Calculated properties

Crystal	Space group	Theory	Formation energy [eV/atom]
AcCs2LaSe4	P2/m, No. 10	DFT (r2SCAN)	-2.1
Cs2Se3Zr	Cmcm, No. 63	DFT (PBEsol)	-1.4
AgCu6Ir	P4/mmm, No. 123	DFT (PBEsol)	0.1
AgSbSn	Pmc2_1, No. 26	PET-OMat-S (machine-learned potential)	0.1